Calculations on the tetragonal NaBGeO4 (100) surface (#82) (12.1 Å film) with HSEsol+SOC yield a calculated E_g^dir of 3.933 eV.
Calculations on rhombohedral Fe4CoAl2 (#166) with EAM (force field) yield a bulk modulus of 137 GPa.
Calculations on a neutral Al-site vacancy (V_Al) in trigonal La3CoAl3Sn2 (#157) (27-atom cell) with HSE06 yield a DOS near E_F (about ±0.4 eV) of 0.368 states/eV per atom.
With AM05, we obtain for Fe substituting for Ag in L12 Pt3Ag (Pm-3m) (1 in 8) a DOS near E_F (about ±0.4 eV) of 0.915 states/eV per atom, a DOS spin polarization near E_F of -5.89 %, a total spin moment m_s of the cell of 4.059 μB and a largest atomic spin magnetic moment of 3.226 μB.
Calculations on LaAl (Cmcm) with r2SCAN yield a DOS near E_F (about ±0.4 eV) of 0.622 states/eV per atom.
With rev-vdW-DF2, we obtain for AlSe (Cmcm) (remark: doubtful) a conduction-band effective mass of 0.46 m_e.
Calculations on the trigonal Cs2TcF6 (11-20) surface (#164) (6.2 Å film) with PBEsol (remark: doubtful: the average over energy may be far from the value at the Fermi level itself, and can even change the other way) yield a DOS near E_F (about ±0.2 eV) of 1.832 states/eV per atom.
Calculations on a neutral interstitial F atom (F_i) in monoclinic Ge5Si2C (#6) (32-atom cell) with r2SCAN yield a displacement d_max of the most displaced host atom of 0.068 Å.
Calculations on the monoclinic Ta10W (100) surface (#12) (17.5 Å film) with HSE06 yield a work function φ of 3.55 eV.
With r2SCAN, we obtain for the tetragonal YMnAu4 (110) surface (#123) (5.0 Å film) a net magnetic moment μ of 0.78 μ_B/atom.
With r2SCAN, we obtain for a (110) surface slab of VNi (about 9 Å thick ({100} on the underlying cubic axes)) a DOS near E_F (about ±0.2 eV) of 1.226 states/eV per atom.
Calculations on tetragonal VCr8 (#139) with LDA yield a DOS near E_F (about ±0.2 eV) of 0.599 states/eV per atom.